Simulation summary

Mg2Cu3Ge2 (C2/m) by r2SCAN meta-GGA -> 400–700 nm absorption cross section per volume of a sphere in water in the small-particle limit 14 μm²/μm³, 700–1350 nm absorption cross section per volume of a sphere in water in the small-particle limit 4.7 μm²/μm³
La3B2N5 (P21/c, monoclinic) by r2SCAN meta-GGA -> m* of holes at 24° from the normal to (001) 2.7 m_0, effective mass of holes in the b direction 2.8 m_0, effective hole mass 15° away from the [101] direction 3.5 m_0
K2BiPuO6 (Fm-3m, cubic) by r2SCAN meta-GGA -> magnitude of the Pu spin magnetic moment with spin-orbit coupling 1.19 μB
V2Se3 (C2/m, monoclinic) by r²SCAN+rVV10 -> net magnetization 0.0 μ_B/atom
Cs2Li2CoO4 (P-1, triclinic) by r²SCAN+U -> net magnetization 0.0 μ_B/atom
La3Ru3Ga (Cmcm, orthorhombic) by r2SCAN meta-GGA -> Drude plasma energy ħΩ_p 2.88 eV, square root of the mean-square Fermi velocity 3.40 ×10⁵ m/s, λ × ρ_0 21.8 ×10⁻¹⁶ Ω m², lowest plasma frequency ω_p 2.26 eV, maximum plasma frequency 3.72 eV, ρλ along the most favorable axis 13.2 ×10⁻¹⁶ Ω m²
Zn3AsBr3 (Pm, monoclinic) by r²SCAN+rVV10 -> Br 4p electron count per atom (filled states) 5.6, occupied Br 4p band centre relative to the VBM -3.59 eV
Mg8PdAu2 (Immm, orthorhombic) by r2SCAN meta-GGA -> λ at the reflectance dip 590 nm, reflectance at the dip 58 %
CuAuO2 (I4122, tetragonal) by HSE06 hybrid DFT -> calculated electronic band gap 0.6 eV
Rh6IrPt5 (Immm, orthorhombic) by r2SCAN meta-GGA -> D(E_F) with spin-orbit interaction 1.41 per eV per atom, cohesive energy per atom with spin-orbit coupling (SOC) 5.34 eV atom⁻¹
Ba3Mo2O2(PO4)4 (P-1) by r²SCAN+U shifted to the HSE06 gap -> refractive index n (λ → ∞) 1.81, high-frequency dielectric constant 3.28, index of refraction at 589 nm 1.85, long-wavelength birefringence 0.117, Δn(589 nm) 0.129, Abbe number V_d 26
Ca2Zn7Al (P-4m2) by r2SCAN meta-GGA -> V_zz(Ca) 1.01 ×10²¹ V/m², Ca quadrupolar asymmetry parameter η_Q 0.01, absolute value of the nuclear quadrupole coupling constant of calcium 0.993 MHz, highest pure quadrupole resonance frequency of calcium 0.213 MHz, V_zz(Al) -0.98 ×10²¹ V/m², Al quadrupolar asymmetry parameter η_Q 0.00
Ti5V5Si6 (Amm2) by r2SCAN meta-GGA -> formation enthalpy -0.8 eV atom⁻¹
Zr3BN (Cmcm, orthorhombic) by r2SCAN meta-GGA -> Drude plasma energy ħΩ_p 3.10 eV, square root of the mean-square Fermi velocity 3.25 ×10⁵ m/s, λ × ρ_0 18.3 ×10⁻¹⁶ Ω m², lowest plasma frequency ω_p 2.54 eV, maximum plasma frequency 3.54 eV, ρλ along the most favorable axis 15.4 ×10⁻¹⁶ Ω m²
TiNbIrPt (Pmmm, orthorhombic) by r2SCAN meta-GGA -> 400–700 nm absorption cross section per volume of a sphere in water in the small-particle limit 11 μm²/μm³, 700–1350 nm absorption cross section per volume of a sphere in water in the small-particle limit 5.7 μm²/μm³
Sc2ZnSb (Amm2, orthorhombic) by r2SCAN meta-GGA -> maximum ρλ over the transport axes 28.2 ×10⁻¹⁶ Ω m²